DFT (r2SCAN) predicts that InGa3Sb4 (Pm) has a length of lattice vector a of 7.255 Å, a unit-cell edge length b of 4.387 Å and a lattice parameter c of 7.637 Å.
DFT (PBEsol) predicts that the (001) face of orthorhombic IrTa (No. 51) (thickness t = 14.4 Å) has an electron work function of 4.65 eV.